DFT results

With HISS+SOC, we obtain for Ta3Nb4 (I4/mmm) (-2.4% biaxial strain in the (001) plane, other dimensions held) a N(E) within ~0.2 eV of E_F of 1.064 states/eV per atom, an E_strained − E_unstrained of 28.45 meV atom⁻¹ and a mean in-plane stress σ_∥ (positive = tensile) of -11.27 GPa.
With rev-vdW-DF2, we obtain for ZrAgGa2 (P4/mmm) (at 1.5 GPa) a N(E) within ~0.2 eV of E_F of 0.362 states/eV per atom and an average electron speed at the Fermi level of 6.234 10⁵ m/s.
With MS-B86bl, we obtain for TaPt (P4/nmm) (+3% biaxial strain in the (100) plane) a N(E) within ~0.2 eV of E_F of 0.463 states/eV per atom, an average electron speed at the Fermi level of 5.656 10⁵ m/s, an E_strained − E_unstrained of 19.95 meV atom⁻¹ and a mean in-plane stress σ_∥ (positive = tensile) of 5.881 GPa.
With DFT (LDA), we obtain for HfMoB2 (Amm2) a N(E) within ~0.2 eV of E_F of 0.161 states/eV per atom and an average electron speed at the Fermi level of 4.208 10⁵ m/s.
With optB88-vdW, we obtain for NbW4Mo (C2/m) a N(E) within ~0.2 eV of E_F of 0.416 states/eV per atom.
With r2SCAN+SOC, we obtain for CsN2 (I4/mmm) a N(E) within ~0.2 eV of E_F of 0.651 states/eV per atom and an average electron speed at the Fermi level of 3.796 10⁵ m/s.
With DFT-PBEsol, we obtain for PdInO2 (P63/mmc) a N(E) within ~0.2 eV of E_F of 0.190 states/eV per atom, a polycrystalline shear modulus in the Voigt-Reuss-Hill approximation of 44.43 GPa, a Young's modulus (Voigt–Reuss–Hill average) of 120.8 GPa, a C11 of 178.6 GPa, a C12 of 88.55 GPa and a C13 of 111.1 GPa.
With DFT-PBEsol, we obtain for NbRh2Al (P4/mmm) a N(E) within ~0.2 eV of E_F of 0.535 states/eV per atom, an average electron speed at the Fermi level of 5.746 10⁵ m/s, a polycrystalline shear modulus in the Voigt-Reuss-Hill approximation of 114.1 GPa, a Young's modulus (Voigt–Reuss–Hill average) of 293.5 GPa, a C11 of 399.6 GPa and a C12 of 117.3 GPa.
Calculations on C49 HfSi2 (Cmcm) with r2SCAN+SOC yield a N(E) within ~0.2 eV of E_F of 0.236 states/eV per atom.
Calculations on Sc2Zn3Ge (R-3m) with OFR2 yield a N(E) within ~0.2 eV of E_F of 0.658 states/eV per atom.
With HSE12s, we obtain for β-zirconium monosilicide (Cmcm) a N(E) within ~0.2 eV of E_F of 0.216 states/eV per atom.
Calculations on MoMnFeAl (P4mm) (+2.4% biaxial strain in the (100) plane) with LAK yield a N(E) within ~0.2 eV of E_F of 0.333 states/eV per atom, an average electron speed at the Fermi level of 2.819 10⁵ m/s, an E_strained − E_unstrained of 19.93 meV atom⁻¹ and a mean in-plane stress σ_∥ (positive = tensile) of 9.747 GPa.
With DFT (LDA), we obtain for LaAg2Al3 (P6/mmm) (on the lattice of LaPd2Al3) a N(E) within ~0.2 eV of E_F of 0.274 states/eV per atom.
With DFT-PBEsol, we obtain for CuTiP2 (P4/nmm) (on the lattice of CuZrP2) (remark: doubtful: the average over energy may be far from the value at the Fermi level itself, and can even change the other way) a N(E) within ~0.2 eV of E_F of 0.412 states/eV per atom.
With AM05+SOC, we obtain for Ca2Zn2GeSn (P-6m2) a N(E) within ~0.2 eV of E_F of 0.202 states/eV per atom.
Calculations on ZnNi2Ga (P4/mmm) with DFT (r2SCAN) yield a N(E) within ~0.2 eV of E_F of 0.526 states/eV per atom, an average electron speed at the Fermi level of 5.253 10⁵ m/s, a directionally averaged bare plasma frequency of 6.651 eV, a Drude plasma frequency for light polarized in the basal plane of 6.642 eV, an intraband plasma frequency ω_p (E ∥ c) of 6.670 eV and an orientationally averaged ρλ figure of merit of 7.167 10⁻¹⁶ Ω m².
With hybrid DFT (HSE06), we obtain for Heusler LuPd2Sn (+1.5% shear strain between [001] and [110]) a N(E) within ~0.2 eV of E_F of 0.344 states/eV per atom, an average electron speed at the Fermi level of 7.300 10⁵ m/s, an E_strained − E_unstrained of 0.289 meV atom⁻¹ and a shear stress component of 0.521 GPa.
With vdW-DF-C09, we obtain for FeNi5 (Cmmm) a N(E) within ~0.2 eV of E_F of 0.981 states/eV per atom, a spin polarization near the Fermi level of -67.51 % and a largest local magnetic moment (spin contribution) of 2.728 Bohr magnetons.
Calculations on Zr2SSe2Te (Pm) with DFT (LDA) yield a N(E) within ~0.2 eV of E_F of 0.184 states/eV per atom.
With hybrid DFT (HSE06), we obtain for Hf4PtPd (P4/mmm) (+2.4% uniaxial strain along [001], other dimensions held) a N(E) within ~0.2 eV of E_F of 0.466 states/eV per atom and a uniaxial stress (+ tensile, − compressive) of 3.667 GPa.
With DFT-PBEsol, we obtain for body-centered cubic vanadium (+0.75% uniaxial strain along [111]) (remark: doubtful: the average over energy may be far from the value at the Fermi level itself, and can even change the other way) a N(E) within ~0.2 eV of E_F of 1.740 states/eV per atom.
Calculations on V4MoC4 (I4/m) with hybrid DFT (HSE06) yield a N(E) within ~0.2 eV of E_F of 0.348 states/eV per atom.
With hybrid DFT (HSE06), we obtain for K2SnSTe2 (P3m1) a N(E) within ~0.2 eV of E_F of 0.719 states/eV per atom, a C11 of 16.91 GPa, a C12 of 31.08 GPa, a C13 of 17.25 GPa, a C33 of 54.70 GPa and a C44 of 15.51 GPa.
Calculations on La2AgCu (Amm2) with DFT (LDA) yield a N(E) within ~0.2 eV of E_F of 0.909 states/eV per atom and an average electron speed at the Fermi level of 2.801 10⁵ m/s.
With hybrid DFT (HSE06), we obtain for BaAgGa3 (I4mm) (+2.4% biaxial strain in the (001) plane) (remark: doubtful) a N(E) within ~0.2 eV of E_F of 0.390 states/eV per atom and an E_strained − E_unstrained of 4.688 meV atom⁻¹.
With TPSS, we obtain for Rh6SnSb (Fm-3m) a N(E) within ~0.2 eV of E_F of 0.888 states/eV per atom.
With DFT-PBEsol, we obtain for MoGaSb (I4mm) (on the lattice of MoAlSb) a N(E) within ~0.2 eV of E_F of 0.197 states/eV per atom, an average electron speed at the Fermi level of 3.376 10⁵ m/s, a directionally averaged bare plasma frequency of 1.807 eV, a Drude plasma frequency for light polarized in the basal plane of 1.681 eV, an intraband plasma frequency ω_p (E ∥ c) of 2.036 eV and an orientationally averaged ρλ figure of merit of 61.62 10⁻¹⁶ Ω m².
With LAK, we obtain for CoPtSi4 (P4/mmm) (at 3 GPa) a N(E) within ~0.2 eV of E_F of 0.209 states/eV per atom.
Calculations on Sc2Ru3Pt (R-3m) with DFT-PBEsol yield a N(E) within ~0.2 eV of E_F of 0.730 states/eV per atom, a polycrystalline shear modulus in the Voigt-Reuss-Hill approximation of 79.76 GPa, a Young's modulus (Voigt–Reuss–Hill average) of 212.1 GPa, a C11 of 320.5 GPa, a C12 of 191.7 GPa and a C13 of 124.9 GPa.
Calculations on Pb2CGe (P63mc) with LDA (VWN) yield a N(E) within ~0.2 eV of E_F of 0.333 states/eV per atom.
With DFT (LDA), we obtain for L12 Pt3In (Pm-3m) a N(E) within ~0.2 eV of E_F of 0.735 states/eV per atom and an average electron speed at the Fermi level of 4.020 10⁵ m/s.
Calculations on TiCu2Ga (F-43m) with LAK yield a N(E) within ~0.2 eV of E_F of 0.491 states/eV per atom and an average electron speed at the Fermi level of 4.043 10⁵ m/s.